DFT results

MgCdSn2O4 (Pm) | rev-vdW-DF2 | ΔH_f -1.60 eV atom⁻¹